At the RPA@r2SCAN level, ZrGaAl<sub>2</sub> (P4/mmm) shows a formation energy of -0.50 eV atom⁻¹. At the PBEsol level, RbBe4P3 (R-3m) shows a formation energy of -0.31 eV atom⁻¹. According to PBEsol, Li<sub>2</sub>CdPbO<sub>4</sub> (Imma) (Imma order with 62% unlike pairs) has a formation energy of -1.29 eV atom⁻¹. According to optB88-vdW, Si9C7 (P3m1) (remark: doubtful: it includes the strain energy of another functional's geometry) has a formation energy of 0.52 eV atom⁻¹. According to RPA@r2SCAN, cubic V<sub>3</sub>Si (remark: doubtful: it includes the strain energy of another functional's geometry) has a formation energy of -0.43 eV atom⁻¹. Experimentally, it has a formation enthalpy of -150.7 kJ/mol (cubic). At the rSCAN level, Ga<sub>5</sub>N<sub>3</sub>As<sub>2</sub> (I4/mmm) (remark: doubtful: it includes the strain energy of another functional's geometry) shows a formation energy of 0.27 eV atom⁻¹. According to HSE06, Ga2AlPSe3 (Cm) has a formation energy of -0.73 eV atom⁻¹. At the r2SCAN+rVV10 level, Zr<sub>2</sub>SnS<sub>4</sub>Te<sub>2</sub> (Cm) shows a formation energy of -1.13 eV atom⁻¹. At the PET-MAD-S 1.6+D3(BJ) (machine-learned potential) level, Cs<sub>2</sub>GeF<sub>6</sub> (Fm-3m) shows a formation energy of -3.06 eV atom⁻¹. According to SevenNet-0 (machine-learned potential), Y<sub>2</sub>AuAg<sub>3</sub> (P4mm) has a formation energy of -0.47 eV atom⁻¹. According to MACE-MPA-0 (machine-learned potential), MnPd<sub>6</sub>In (Cmcm) has a formation energy of -0.34 eV atom⁻¹. According to PBEsol, Hg<sub>4</sub>Cd<sub>3</sub>Se<sub>2</sub>Te<sub>5</sub> (R3m) has a formation energy of -0.26 eV atom⁻¹.